First-principles data

At the optB88-vdW level, KLiH2Te2 (Pm, No. 6) (-0.8% [001] uniaxial strain) shows a hole mass (harmonic mean over directions) of 0.783 m_e. At the PBEsol level, La3YSc4O12 (Im-3m, No. 229) shows a hole mass (harmonic mean over directions) of 0.700 m_e. At the PBE+D3(BJ) level, ordered MoSe0.5Te1.5 (P3m1, No. 156) (-2.25% biaxial strain parallel to (0001)) shows a hole mass (harmonic mean over directions) of 0.655 m_e and a mean in-plane stress, positive in tension of -4.235 GPa. According to optB86b-vdW, ordered In1.5Al0.5O3 (R3, No. 146) has a hole mass (harmonic mean over directions) of 2.683 m_e. At the PBEsol level, W3MoO12 (P4/mmm) (remark: doubtful: the gap is so narrow that the bands may be inverted) shows a hole mass (harmonic mean over directions) of 1.733 m_e. At the LDA level, a free-standing 2D crystal of V2MoO8 (+1% uniaxial strain along the shortest lattice vector) shows a hole mass (harmonic mean over directions) of 5.843 m_e. At the r²SCAN+D3(BJ) level, LiSiH3O3 (Pna2_1, No. 33) shows a hole mass (harmonic mean over directions) of 3.003 m_e. According to LDA, a sheet of As6SSe4Te4 (on the lattice of Sb6SSe4Te4) (remark: doubtful: a control may not isolate what it is meant to, or may not be quite as described) has a hole mass (harmonic mean over directions) of 0.883 m_e. According to LDA, lead zirconate titanate 50/50 (P4/mmm, No. 123) (at 7.5 GPa) has a hole mass (harmonic mean over directions) of 0.400 m_e. According to LDA+U, Ti2N2O (Cmc21) (-1% uniaxial strain along [100]) (remark: doubtful) has a hole mass (harmonic mean over directions) of 1.933 m_e. At the PBE level, HfZrO4 (P21) (remark: doubtful) shows a hole mass (harmonic mean over directions) of 2.485 m_e. According to r²SCAN+D3(BJ), Hf3ZrS5Se3 (Cm) (-1% biaxial strain in the (100) plane) has a hole mass (harmonic mean over directions) of 0.293 m_e, an energy relative to the unstrained cell of 2.481 meV/atom and a mean in-plane stress, positive in tension of -1.697 GPa. At the rev-vdW-DF2 level, 2H-molybdenum(IV) telluride (P6_3/mmc, No. 194) (at 1.5 GPa) shows a hole mass (harmonic mean over directions) of 1.450 m_e. According to PBEsol, ordered ZnS0.5Se0.5 (P3m1, No. 156) (-1% biaxial strain parallel to (0001)) has a hole mass (harmonic mean over directions) of 0.339 m_e, an energy relative to the unstrained cell of 2.351 meV/atom and a mean in-plane stress, positive in tension of -1.499 GPa. According to PBEsol, lanthanum aluminum oxide (Imma, No. 74) (at 2 GPa) (remark: doubtful) has a hole mass (harmonic mean over directions) of 1.545 m_e. According to WC, AlGaO3 (R3c, No. 161) (+3.6% biaxial strain parallel to (0001)) has a hole mass (harmonic mean over directions) of 1.528 m_e.